First-principles data

| Formula | Space group | System | lab value | Functional | Remark | Result |
|---|---|---|---|---|---|---|
| non-crystalline InGaZnO₄ formed by cooling at 270 kelvin per picosecond | - | In atom (with a share of the trapped electrons; neighbours O at 2.12, 2.23, 2.38 and 2.51 Å; nearest metal Zn at 2.80 Å; 2.46 Å from the defect) at interstitial H (charge -1; as a hydroxyl; nearest metals Ga at 2.4 Å, In at 2.5 Å, Zn at 2.6 Å, In at 2.7 Å and Zn at 2.7 Å) | - | DFT-r2SCAN | such values missed their lab check, which had only other elements; a learned potential made the glass; it may ionize in a larger cell; metals trap two of the electrons, and in HSE06 such forms are almost never as stable as charge +1; includes a lasting rearrangement of the glass | ¹¹⁵In C_Q -326 MHz; quadrupolar asymmetry parameter η_Q 0.39 |
| Al₅W | #182 | - | - | LAK | not checked against measurements | ρ₀λ product along a (constant mean free path approximation) 22.5 ×10⁻¹⁶ Ω m²; resistivity–mean free path product for transport along c, constant-λ approximation 28.7 ×10⁻¹⁶ Ω m²; direction-averaged ρ₀λ product (constant mean free path approximation) 24.2 ×10⁻¹⁶ Ω m² |
| amorphous multicomponent oxide with In, Ga and Zn cations in a mole ratio of 1:1:2 | - | O atom (bonded to 2 In and 2 Zn at 1.93 to 2.21 Å), defect-free, quenched sample 6 | - | DFT-r2SCAN | such values missed their lab check; a learned potential made the glass | electric quadrupole coupling constant C_Q of the O-17 nucleus -2.34 MHz; quadrupolar asymmetry parameter η_Q 0.61 |
| Si0.5Ge0.5(100)-(2×1), with one H on each dimer atom, after adsorbing 1.6 O per nm² | - | 1.23 nm² cell | - | r²SCAN+rVV10 | a rebuilt layer, which a real surface needn't reach; one random arrangement of the alloy | mean net atomic charge (Bader) of added O with 2 Si neighbours -1.70 e; d_O-Si (avg.), added O bound to 2 Si 1.631 Å |
| SiO₂(101) (α-cristobalite, single SiOH: 4.9 nm⁻²) | - | N atom (in a molecule with no bond to the surface; bonded to 2 C and Si; accepting an H bond from O; one of 2 alike) of intact adsorbed SiH2(NEt2)2, coverage 0.61 per nm² | - | r²SCAN ΔSCF on r²SCAN+rVV10 geometries | not checked against measurements | core-level N 1s binding-energy shift (relative to N bonded to 2 C and Si in gaseous SiH2(NEt2)2) 0.69 eV; initial-state part of the N 1s shift (relative to N bonded to 2 C and Si in gaseous SiH2(NEt2)2) 1.42 eV; final-state (screening) part of the N 1s shift (relative to N bonded to 2 C and Si in gaseous SiH2(NEt2)2) -0.73 eV |
| aqueous [Zn(C₂H₄N₄)(H₂O)₅]²⁺ ion | - | octahedral, singlet, ligand bound by 1 ring N, protonated at ring N; ligand, in any protonation state: 3-amino-1,2,4-triazole | - | B3LYP-D4/C-PCM with no outer waters | - | internuclear distance between the most positively charged H and the O bonded to it 0.972 Å; zero-point energy 527.2 kJ/mol; CN of Zn 6 |
| loss of one H atom from adsorbed CH₃C(CH₂)(O)C(CH)CH₂ to the Ru(101̄1) surface, leaving CH₃C(CH)(O)C(CH)CH₂* and H* | - | - | - | harmonic transition-state theory on rev-vdW-DF2 | this method missed its lab check on barriers | log10 k_f(200 °C) in s⁻¹ 7.5; log10 k_f(300 °C) in s⁻¹ 8.5; log10 k_f(400 °C) in s⁻¹ 9.2; lg(k_rev/s⁻¹) at 300 °C, site-normalised, unit coverages 7.4 |
| the Ca vacancy on Al-terminated I4/mmm Al4Ca(112) | - | ideal cut, lowest-energy termination | - | DFT-r2SCAN | not checked against measurements | 300 °C effective formation energy referred to the bulk crystal at stoichiometry 1.09 eV |
| amorphous multicomponent oxide with In, Ga and Zn cations in a mole ratio of 2:1:1 | - | O atom (bonded to 3 In and 1 Ga; 2.50 Å from the defect) at interstitial H (charge +1; as a hydroxyl; nearest metals In at 2.6 Å, In at 2.8 Å, Ga at 2.8 Å, In at 2.9 Å and Ga at 3.1 Å) | - | HSE06 on r²SCAN geometries | such values missed their lab check; a learned potential made the glass | electric quadrupole coupling constant C_Q of the O-17 nucleus 2.59 MHz |
| Si3N4 on Si(001) | - | N vacancy (charge 0; spin moment 1 μB; 3.3 Å into the amorphous Si3N4 from the interface; nearest its centre are Si at 1.5 Å, Si at 1.5 Å and Si at 1.8 Å) in a stack | - | PBEsol on HSE06 geometries | atoms' shifts narrowly missed their lab check; one small model of the interface | initial-state shift in the 1s binding energy of one nitrogen atom caused by the defect centered 2.9 Å away -0.03 eV; initial-state N 1s core-level shift (CLS) in binding energy due to the defect for a single atom at 3.0 Å from its centre (3rd highest in value of 3 inequivalent sites there) -0.20 eV; defect-induced N 1s BE shift without final-state effects (one atom 3.0 Å from the defect center, 2nd highest signed value of the 3 site types there) -0.07 eV; initial-state ΔBE(N 1s) due to the defect (single atom, highest ΔBE of 3 site types 3.0 Å from defect center) 0.02 eV; initial-state shift in the 1s binding energy of one nitrogen atom caused by the defect centered 3.1 Å away 0.21 eV; initial-state ΔBE(Si 2p) due to the defect (single atom, lower ΔBE of 2 site types 3.4 Å from defect center) 0.04 eV |
| initially clean m-HfO₂(1̄11) with an adsorbed HBr density of 6.9 × 10¹⁴ cm⁻² | - | 1.31 nm² cell | - | r²SCAN+rVV10 | a rebuilt layer, which a real surface needn't reach | mean net atomic charge (Bader) of added Br with 2 Hf neighbours -0.62 e; d_Br-Hf (avg.), added Br bound to 2 Hf 2.743 Å |
| wet-etch reaction in which aqueous HF₂⁻ breaks the Si-Si bond of silicon modeled as a SiH₂F-SiH₃ cluster | - | 3 further explicit waters, etchant at 1 mol/L, associative path | - | PBE0-D3(BJ)/SMD//B3LYP-D4 | this method missed its lab check; in ωB97M-V/SMD it lies below a neighboring minimum, so is no barrier from that side | Gibbs free energy change from the separate reactants to transition state 3 (forming the Si–F bond and transferring H) at 25 °C 66.9 kJ/mol; Gibbs free energy of the fourth transition state (2 H transfers) relative to the separated reactants at 25 °C 40.9 kJ/mol |
| 2H-AlN | - | germanium substitutional on nitrogen, charge 0, spin 1/2, about C1 symmetry, nucleus: Ge with 4 Al at 2.24 to 2.28 Å, part of the defect and with the most spin | - | PBEsol on HSE06 geometries | - | ⁷³Ge NQCC (eQV_zz/h) -124 MHz; Voronoi atomic spin population ρ 0.421 electrons |
| gas-phase ligand exchange SiH3N(CH3)2 + Al(C2H5)3 → SiH3CH2CH3 + Al(N(CH3)2)(C2H5)2 | - | - | - | PBE0-D3(BJ)//ωB97X-D3(BJ) | not checked against measurements | activation enthalpy ΔH‡ at 298 K for the singlet pathway from isolated reactants -6.8 kJ/mol |
| gaseous GeMe3(iBu) | - | - | - | PBE0-D3(BJ) | - | closest Ge-C separation between the central atom and its ligands 1.954 Å; maximum Ge-C distance between the central atom and its ligands 1.965 Å; IAO charge on the central Ge 1.00 e; net Bader charge on the Ge center 1.60 e |
| loss of one H atom from adsorbed SiH₂Cl to the Mo(321) surface, leaving SiHCl* and H* | - | - | - | RPBE//rev-vdW-DF2 | not checked against measurements | ΔE of reaction with adsorbates at infinite separation -0.44 eV |
| adsorbed H₂ on Si-terminated tetragonal MoSi₂(112) | - | - | - | rev-vdW-DF2 | this method missed its lab check on binding energies | harmonic ΔG_ads at 200 °C, 10 Pa 0.63 eV; harmonic ΔG_ads at 300 °C, 10 Pa 0.76 eV; harmonic ΔG_ads at 400 °C, 10 Pa 0.89 eV |
| beta-Si₃N₄ | - | germanium–hydrogen defect pair (Ge_Si–Hᵢ), charge -1, atom: N with 1 H at 1.01 Å and 2 Si at 1.69 Å, 1.0 Å from the defect | - | HSE06 ΔSCF on r²SCAN geometries | such values missed their lab check | ΔE_B(N 1s) relative to the same site in the perfect lattice -0.66 eV; N 1s binding energy minus its site-averaged value in the defect-free lattice -0.97 eV |
| the gas-phase dissociation SiHFBr2 → SiHBr2 + F | - | - | - | CCSD(T)//ωB97X-D3(BJ) | not checked against measurements | bond dissociation energy at 0 K 6.54 eV |
| a-Ga-Zn-O (cation ratio Ga:Zn = 5:1) | - | O atom (bonded to 3 Ga; 3.31 Å from the defect) at interstitial H (charge -1; as a hydroxyl; nearest metals Ga at 2.4 Å, Ga at 2.4 Å, Zn at 2.9 Å, Ga at 2.9 Å and Ga at 3.3 Å) | - | HSE06 on r²SCAN geometries | such values missed their lab check; a learned potential made the glass; metals trap two of the electrons, and in HSE06 such forms are almost never as stable as charge +1 | electric quadrupole coupling constant C_Q of the O-17 nucleus 6.68 MHz |
| tetragonal P42/nmc Hf₀.₅Zr₀.₅O₂ with Ge substituting 6.25% of the cations | - | clamped to the polar phase's (111) plane at +3% biaxial strain, in its own lowest orientation, one quasi-random Hf15Zr15Ge2O64 cell | - | r²SCAN+rVV10 | the tetragonal cell is distorted, and is tetragonal only on average | mass density ρ 7.923 g cm⁻³; effective infrared-active mode frequency 246 cm-1 |
| HexSH adsorbed on bare W(110) | - | coverage 0.88 per nm², intact | - | r²SCAN+rVV10 | at best metastable, as a reacted form is lower in r2SCAN+rVV10 | net atoms-in-molecules (Bader) charge on the adsorbate -0.26 e; ΔΦ -1.18 eV |
| monoclinic P21/c HfO₂ with 3.12% cation-site Mg doping and 1.56% of O sites vacant for charge compensation | - | clamped to the polar phase's (111) plane at +3% biaxial strain, in its own lowest orientation, one quasi-random Hf31MgO63 cell | - | HSE06 on r²SCAN+rVV10 geometries | not checked against measurements | calculated bandgap energy (counting any defect levels) 5.47 eV |
| gaseous bis(acetylacetonato)palladium (Pd(acac)2) | - | C atom (bonded to H and 2 C; one of 2 alike), isolated molecule | - | r²SCAN on r²SCAN+rVV10 geometries | - | Bader atomic charge q(C) in the electronic ground state 0.03 e; final-state partial charge on C from Bader analysis, including the charge of the core hole -1.26 e |
| planar-constrained hexagonal h-Ga₀.₇₅Sc₀.₂₅N with 12.5% of the cations replaced by Gd | - | stress-free, one quasi-random Ga30Sc12Gd6N48 cell | - | DFT-PBEsol | not checked against measurements | energy relative to the wurtzite phase 177.9 meV per formula unit |
| Si2N2O | Cmc21 | Al on Si's site next to Al on Si's site, charge -1, C1 symmetry | - | PBEsol at r²SCAN's lattice | - | d(Al–O) at the defect 1.713 Å |
| polar orthorhombic (Pca21) HfO2 with Lu on 12.5% of the cation sites and Nb on 12.5% of the cation sites | - | stress-free, one quasi-random Hf24Lu4Nb4O64 cell | - | DFT-HSE06 | not checked against measurements | one third of the trace of the optical dielectric tensor 4.53 |
| gaseous WCp | - | name: (cyclopentadienyl)tungsten | - | r²SCAN-D4//ωB97X-D3(BJ) | not checked against measurements; a ground state's spin is unsure; a structure keeps a stray imaginary mode | ionisation energy (vertical) 6.24 eV; EA_vert 0.75 eV; adiabatic EA 0.79 eV |
| diamond-cubic Ge | #227 | substitutional cobalt dopant, net spin 1 μB at charge 0 and 2 μB at charge -1 | Ge (Fd-3m): defect level above the valence band 0.25 eV (for Co, deep acceptor), defect level below the conduction band 0.3 eV (for Co, upper acceptor level, rounded value) | DD-r²SCAN | may be a broken-symmetry spin state; depends on the cell's size | E(-1/0) - E_VBM 0.18 eV; E_CBM - E(-1/0) 0.52 eV |
| the gas-phase dissociative electron attachment e⁻ + GeF2(NH2)2 → GeF(NH2)2 + F⁻ | - | - | - | r²SCAN-D4//ωB97X-D3(BJ) | not checked against measurements | thermochemical threshold E_th(0 K) 2.15 eV |
| Cu | #225 | oxygen interstitial defect, under 1 bar of O2, if no compound forms | - | RPBE on rescaled r²SCAN geometries | the same calculation in r2SCAN missed its lab check on heats of solution | log10 of the equilibrium concentration of dissolved O in atoms per host atom at 100 °C -11.0; log10 of the equilibrium concentration of dissolved O in atoms per host atom at 400 °C -8.2; log10 of the equilibrium concentration of dissolved O in atoms per host atom at 800 °C -6.8 |
| alpha-Al2O3 | R-3c | Rh on Al's site, net spin 2 μB at charge -2 and 1 μB at charge -3 | - | HISS | one charge is never the lowest (negative U); a lower electronic state was found; such values missed their lab check | vertical photoionisation energy for electron release from charge state -3 3.50 eV; vertical optical emission energy, defect to valence band, charge -3 before capture 5.94 eV |